When a pair made of Sc at the Hf position and an O vacancy (Sc$_{Hf}$–V$_{O}$) in baddeleyite-type HfO$_2$ (charge 0, spin 1/2, on the O site with 3 Hf at a mean 2.08 Å, about C1 symmetry, nucleus: Hf with 6 O at 2.03 to 2.22 Å, with the most spin) is calculated with DD-PBE0 on HSE06 geometries, the net spin on the atom (in its Voronoi cell) is 0.286 electrons.